Q: What does HSE06 + transition-state theory with a kT/h prefactor give for V_N near the Al2O3/GaN(0001) interface (4.1 Å into the GaN from interface 1, the Ga face, (0001), of GaN against Al2O3, total charge +2, reaction: H in the N vacancy → the vacancy + H on a nearby anion) (remark: one path at one site in one model; the products have a lower arrangement; not checked against measurements)?
A: The log10 of the zero-point-corrected reverse rate per second (at 125 °C) is 1.9 and the log10 of the zero-point-corrected reverse rate per second (at 400 °C) is 6.7.

Task: estimate the ωB97M-V/C-PCM//B3LYP-D4 result for the aqueous oxidation of the Si-Si bond of Si(SiH3)(OH)2-SiH3 (a cluster model of silicon) by peracetic acid (3 further explicit waters, etchant at 1 mol/L, multistep oxidation) (remark: this method missed its lab check).
Answer: Gibbs energy barrier at 25 °C (largest rise from the reactants or any minimum reached first) 86.0 kJ/mol and log10 of the Eyring rate per bond in s⁻¹ (25 °C, 1 mol/L of etchant) -2.3

Task: estimate the scalar-relativistic PBE0 result for an isolated pair of neutral Li and Cr atoms (lowest electronic state found, relative to the separate atoms) (remark: not checked against measurements).
Answer: interaction energy (0.07 Å apart) 9108.0 eV, interaction energy (0.1 Å apart) 5382.0 eV, interaction energy (0.125 Å apart) 3791.8 eV, interaction energy (0.15 Å apart) 2809.4 eV, interaction energy (0.2 Å apart) 1679.4 eV and interaction energy (0.25 Å apart) 1064.3 eV

Q: What does transition-state theory on rev-vdW-DF2//r2SCAN+rVV10 give for tetrakis(dimethylamido)hafnium adsorbed on a full inhibitor layer of ethanethiol (bound by EtSH + OH* → C2H5S* + H2O; 3.3 per nm²), less one molecule per cell, on amorphous HfO2 with 6.7 OH/nm² (surface cell area 1.19 nm², p = 10 Pa) (remark: not checked against measurements; one patch of a glass that a learned potential made; with estimated vibrations)?
A: The log10 of the equilibrium fractional coverage by the intact molecule, ignoring reactions (250 °C) is -5.9.

Task: estimate the DFT-r2SCAN result for a Zn atom (bonded to 4 O at 1.92 to 2.13 Å) in a-InGaZnO (In:Ga:Zn = 2:1:1) (melt-quench model no. 6, without defects) (remark: such values missed their lab check; a learned potential made the glass; the sign means little, as η is near 1).
Answer: quadrupole coupling C_Q of ⁶⁷Zn 26.7 MHz and field-gradient asymmetry η 0.98

Task: estimate the r2SCAN+rVV10 result for initially bare Ir(111), after adsorbing 5.2 Br per nm² (0.76 nm² cell) (remark: this method missed its lab check on level shifts).
Answer: work function 4.54 eV and change in work function from the unmodified surface -1.11 eV

Task: estimate the HSE06 on r2SCAN geometries result for a Ga atom (bonded to 5 O; 3.18 Å from the defect) at an O vacancy (charge +2; the missing O was bonded to 2 In and 1 Ga; nearest metals Ga at 2.4 Å, In at 2.5 Å, In at 2.5 Å, Ga at 3.0 Å and Zn at 3.1 Å) in amorphous form of InGaZnO4 (remark: such values missed their lab check; a learned potential made the glass).
Answer: quadrupole coupling C_Q of ⁷¹Ga 5.5 MHz

Q: What does HSE06 (partly with r2SCAN force constants) + T-matrix and Boltzmann transport give for Mo at the Si position in 4H-SiC (P63mc, hexagonal) (4H structure, k site of the Si sublattice, defect charge +2, 1e20 defects per cm³, phonon-carrier scattering excluded, isotropic average) (remark: the same calculation in r2SCAN missed its lab check on dopants that give free carriers; the defect's scattering is probably a little low; from a small supercell, whose images affect the defect strongly)?
A: The lattice thermal conductivity at 300 K (free paths limited by boundaries to 20 nm) is 24.6 W/(m K), the lattice thermal conductivity at 300 K (free paths limited by boundaries to 100 nm) is 49.6 W/(m K) and the lattice thermal conductivity at 300 K (free paths limited by boundaries to 1000 nm) is 82.4 W/(m K).

Task: estimate the RPBE//r2SCAN+rVV10 result for the etch reaction LaF3(s) + 2 HCOOH(g) → LaF(HCOO)2(g) + 2 HF(g) of bulk LaF3 (P-3c1) (remark: only r2SCAN+rVV10 has a lab check's verdict).
Answer: overall reaction energy per atom removed 2.45 eV

Q: What does r2SCAN+rVV10//rev-vdW-DF2 give for gaseous IrF5 in the saturated vapor over solid Ir4F20 (molecular crystal, space group P21/c, 2 formula units per primitive cell, hypothetical packing copied from the Rh analogue) (remark: the same calculation in rev-vdW-DF2 missed its lab check on differences between like compounds; melting and decomposition are ignored; the crystal's vibrations may need more k-points)?
A: The mole fraction (at the temperature where the vapor pressure is 1 Torr) is 1.2e-06.

Task: estimate the harmonic transition-state theory on r2SCAN+rVV10//rev-vdW-DF2 result for the reaction CHC* → CH* + C* on Cu(111) (remark: the same calculation in rev-vdW-DF2 missed its lab check on barriers; the saddle has no imaginary mode on a rigid slab).
Answer: log10 of the forward rate constant in s⁻¹ (200 °C) -17.5, log10 of the forward rate constant in s⁻¹ (300 °C) -12.2, log10 of the forward rate constant in s⁻¹ (400 °C) -8.5 and log10 of the backward rate constant in s⁻¹ (300 °C, per site at unit coverages) 9.7

Task: estimate the DD-RSH-CAM result for C at the P position in zinc-blende AlP (F-43m, cubic) (remark: this method missed its lab check).
Answer: highest stable charge 0.00 e and lowest stable charge -1 e